Sc₆AsSe₅ [C2/m]; DFT-r2SCAN; elastic constant (C11) 145 GPa; elastic constant (C12) 47.5 GPa; elastic constant (C13) 60.3 GPa; elastic constant (C22) 143 GPa; elastic constant (C23) 63.4 GPa; elastic constant (C33) 129 GPa
VWSe₄ [P6̄m2]; r2SCAN+rVV10; elastic constant (C11) 172 GPa; elastic constant (C12) 43.4 GPa; elastic constant (C13) 11.0 GPa; elastic constant (C33) 46.0 GPa; elastic constant (C44) 12.6 GPa
Sr₂Pt₄Ga₃Al [P4̄m2]; DFT-r2SCAN; elastic constant (C11) 118 GPa; elastic constant (C12) 66.9 GPa; elastic constant (C13) 103 GPa; elastic constant (C33) 139 GPa; elastic constant (C44) 46.9 GPa; elastic constant (C66) 1.0 GPa
Sc₄GeSiC [Cmcm]; DFT-r2SCAN; elastic constant (C11) 191 GPa; elastic constant (C12) 40.9 GPa; elastic constant (C13) 62.7 GPa; elastic constant (C22) 213 GPa; elastic constant (C23) 40.9 GPa; elastic constant (C33) 191 GPa
TiRhPdPt [Pmmm]; DFT-r2SCAN; elastic constant (C44) 143 GPa; elastic constant (C55) 139 GPa; elastic constant (C66) 140 GPa
CaZn2F6 [C2/m]; DFT-r2SCAN; elastic constant (C44) 33.4 GPa; elastic constant (C55) 36.2 GPa; elastic constant (C66) 12.8 GPa; elastic constant (C15) 5.9 GPa; elastic constant (C25) 5.6 GPa; elastic constant (C35) -13.9 GPa
Mg₃BiSb [P2₁/m]; r2SCAN+rVV10; elastic constant (C46) 0.4 GPa
BaTeF [C2/m]; r2SCAN+rVV10; elastic constant (C11) 72.7 GPa; elastic constant (C12) 22.7 GPa; elastic constant (C13) 32.1 GPa; elastic constant (C22) 85.6 GPa; elastic constant (C23) 29.7 GPa; elastic constant (C33) 43.6 GPa
cubic inverse perovskite Sr₃SiO; r2SCAN+rVV10; elastic constant (C11) 117 GPa; elastic constant (C12) 22.9 GPa; elastic constant (C44) 41.1 GPa
RbCuZrS₃ [Cmcm]; DFT-r2SCAN; elastic constant (C11) 118 GPa; elastic constant (C12) 19.2 GPa; elastic constant (C13) 17.2 GPa; elastic constant (C22) 53.3 GPa; elastic constant (C23) 17.8 GPa; elastic constant (C33) 145 GPa
C₁₂H₁₆N₆O₁₀ [P1̄]; r2SCAN+rVV10; elastic constant (C11) 78.0 GPa; elastic constant (C12) 53.6 GPa; elastic constant (C13) 12.9 GPa; elastic constant (C22) 57.5 GPa; elastic constant (C23) 17.0 GPa; elastic constant (C33) 58.2 GPa
Sr2Cu3AlGe4 [P-4m2]; DFT-r2SCAN; elastic constant (C11) 129 GPa; elastic constant (C12) 38.2 GPa; elastic constant (C13) 61.6 GPa; elastic constant (C33) 124 GPa; elastic constant (C44) 52.3 GPa; elastic constant (C66) 43.2 GPa